Al(Sn) in SnZnO₃ (P2/c) (12.5% Al doping) was studied in DFT (PBE) (remark: doubtful: the moment doesn't fit the electron count, so bands are partly filled on this k-mesh), where its net μ_spin per cell equals 0.778 μ_B and its largest on-site spin moment equals 0.149 μ_B.
Within LAK, Sb substituting for Si (site 3 of 5) in SnSi5 (P3m1) (1 in 20) (remark: doubtful) is found to have a net μ_spin per cell of 0.408 μ_B and a largest on-site spin moment of 0.012 μ_B.
Neutral V(Sn) in chalcopyrite SnMgP₂ (32-site supercell) was studied in DFT (PBEsol), where its net μ_spin per cell equals 2 μ_B and its largest on-site spin moment equals 0.386 μ_B.
Neutral Hᵢ in ordered Hf₀.₅Ti₀.₅O₂ (Pc) (24-site supercell) was studied in TPSS, where its net μ_spin per cell equals 1 μ_B and its largest on-site spin moment equals 0.466 μ_B.
Bi(Te) (site 2 of 3) in ordered W₀.₅Mo₀.₅Se₀.₅Te₁.₅ (P3̄m1) (substituted fraction x = 1/18) was studied in optB88-vdW (remark: doubtful), where its net μ_spin per cell equals 0.224 μ_B and its largest on-site spin moment equals 0.050 μ_B.
Within DFT (PBE), Ge substituting for B (site 3 of 3) in AlBP2 (P3m1) (1 in 9) (remark: doubtful) is found to have a net μ_spin per cell of 0.102 μ_B and a largest on-site spin moment of 0.011 μ_B.
Within DFT-LDA, neutral V(Mg) in ZnMg₂O₃ (P3̄m1) (24-site supercell) is found to have a net μ_spin per cell of 2 μ_B and a largest on-site spin moment of 0.308 μ_B.
Within WC, P substituting for O in Si2N2O (Cmc21) (16.7% P) is found to have a net μ_spin per cell of 1 μ_B and a largest on-site spin moment of 0.315 μ_B.
Neutral V(Y) (site 1 of 2) in ordered YSc₀.₅Al₀.₅N₂ (P2/m) (32-site supercell) was studied in RPBE (remark: doubtful: the moment doesn't fit the electron count, so bands are partly filled on this k-mesh), where its net μ_spin per cell equals 0.666 μ_B and its largest on-site spin moment equals 0.123 μ_B.
Neutral Mn(Co) in CoMnF₄ (Cmm2) (24-site supercell) was studied in DFT (PBE), where its net μ_spin per cell equals 2 μ_B and its largest on-site spin moment equals 4.449 μ_B.
Within DFT (PBEsol), neutral V(P) (next to 3 Ca and 6 Li) in CaLiP (P31m) (27-site supercell) is found to have a net μ_spin per cell of 0.926 μ_B and a largest on-site spin moment of 0.034 μ_B.
Within DFT-LDA, neutral V(Mo) (site 1 of 2) in ordered W₀.₅Mo₀.₅S₁.₅Te₀.₅ (Imm2) (24-site supercell) (remark: doubtful: the moment doesn't fit the electron count, so bands are partly filled on this k-mesh) is found to have a net μ_spin per cell of 0.950 μ_B and a largest on-site spin moment of 0.151 μ_B.
Pb(Cu) in delafossite CuYO₂ (R3̄m) (substituted fraction x = 1/7) was studied in LAK, where its net μ_spin per cell equals 1 μ_B and its largest on-site spin moment equals 0.436 μ_B.
Within DFT (PBE), a neutral Bi-on-Se antisite in Bi2O2Se (I4/mmm) (25-atom cell) (remark: doubtful) is found to have a net μ_spin per cell of 1 μ_B and a largest on-site spin moment of 0.281 μ_B.
Within DFT (r2SCAN), Ga(Si) (site 6 of 6) in SiC (Cm) (substituted fraction x = 1/12) (remark: doubtful: the moment doesn't fit the electron count, so bands are partly filled on this k-mesh) is found to have a net μ_spin per cell of 0.541 μ_B and a largest on-site spin moment of 0.088 μ_B.
Sn substituting for Ga in GaAl3P2As2 (Pm) (1 in 4) was studied in DFT (PBEsol) (remark: doubtful), where its net μ_spin per cell equals 0.128 μ_B and its largest on-site spin moment equals 0.023 μ_B.
Within DFT (PBEsol), neutral V(In) in InSc₂YN₄ (R3̄m) (32-site supercell) (remark: doubtful) is found to have a net μ_spin per cell of 0.205 μ_B and a largest on-site spin moment of 0.017 μ_B.
Within DFT-LDA, neutral V(In) (6-fold site) in In₂Ba₂O₅ (Ima2) (36-site supercell) (remark: doubtful: the moment doesn't fit the electron count, so bands are partly filled on this k-mesh) is found to have a net μ_spin per cell of 2.667 μ_B and a largest on-site spin moment of 0.339 μ_B.
Within PBE+D3(BJ), Te(As) (site 2 of 3) in ordered AlP₀.₅As₀.₅ (Pm) (substituted fraction x = 1/6) (remark: doubtful) is found to have a net μ_spin per cell of 0.004 μ_B and a largest on-site spin moment of 0.000 μ_B.
Within WC, I substituting for Se (site 1 of 3) in a sheet of Sb2Se3 (8.33% I) is found to have a net μ_spin per cell of 0.996 μ_B and a largest on-site spin moment of 0.543 μ_B.
Within r²SCAN+D3(BJ), Al(C) in ZnCaC₂O₆ (R3̄) (substituted fraction x = 1/8) is found to have a net μ_spin per cell of 1 μ_B and a largest on-site spin moment of 0.163 μ_B.
Br(Cl) in H₁₂CrN₄Cl₂I (C2/m) (substituted fraction x = 1/4) was studied in DFT (PBEsol), where its net μ_spin per cell equals 6 μ_B and its largest on-site spin moment equals 2.852 μ_B.
Within PBE+D3(BJ), Ge(In) (next to 1 In and 3 Te) in ordered In₀.₇₅Ga₀.₂₅Te₀.₅Se₀.₅ (P3m1) (substituted fraction x = 1/12) (remark: doubtful: the moment doesn't fit the electron count, so bands are partly filled on this k-mesh) is found to have a net μ_spin per cell of 0.665 μ_B and a largest on-site spin moment of 0.071 μ_B.
Within DFT (PBEsol), a neutral Sc vacancy in ScIn2GaN4 (P3m1) (32-atom cell) (remark: doubtful: the moment doesn't fit the electron count, so bands are partly filled on this k-mesh) is found to have a net μ_spin per cell of 1.901 μ_B and a largest on-site spin moment of 0.374 μ_B.
Neutral V(Al) (site 2 of 3) in Al₃YO₆ (R3) (40-site supercell) was studied in DFT (PBEsol), where its net μ_spin per cell equals 3 μ_B and its largest on-site spin moment equals 0.229 μ_B.
Neutral V(P) (site 2 of 2) in ordered AlP₀.₇₅As₀.₂₅ (Amm2) (32-site supercell) was studied in DFT (r2SCAN), where its net μ_spin per cell equals 1 μ_B and its largest on-site spin moment equals 0.079 μ_B.
Neutral V(P) (site 2 of 2) in Al₆P₅N (P31m) (36-site supercell) was studied in DFT (r2SCAN) (remark: doubtful), where its net μ_spin per cell equals 0.247 μ_B and its largest on-site spin moment equals 0.018 μ_B.
Neutral V(C) in PtCs₂C₂ (P3̄m1) (30-site supercell) was studied in DFT (PBEsol), where its net μ_spin per cell equals 1.999 μ_B and its largest on-site spin moment equals 0.506 μ_B.
Mg(Cu) in CuLaOS (Cmme) (+0.5% equibiaxial strain parallel to (110), Mg doping level 25%) was studied in revPBE+D3(BJ) (remark: doubtful: the moment doesn't fit the electron count, so bands are partly filled on this k-mesh), where its net μ_spin per cell equals 0.651 μ_B and its largest on-site spin moment equals 0.023 μ_B.
Within DFT (PBE), a neutral Cu interstitial in rhombohedral Al4C3 (R-3m) (28-atom cell) (remark: doubtful) is found to have a net μ_spin per cell of 0.097 μ_B and a largest on-site spin moment of 0.002 μ_B.
Bi(Mg) (site 1 of 2) in TiMg₂GeO₆ (R3) (substituted fraction x = 1/8) was studied in DFT (r2SCAN) (remark: doubtful), where its net μ_spin per cell equals 1 μ_B and its largest on-site spin moment equals 0.240 μ_B.
Bi(Ti) in ordered Ba₀.₅Sr₀.₅Ti₀.₅Zr₀.₅O₃ (F4̄3m) (substituted fraction x = 1/4) was studied in revPBE (remark: doubtful), where its net μ_spin per cell equals 0.407 μ_B and its largest on-site spin moment equals 0.055 μ_B.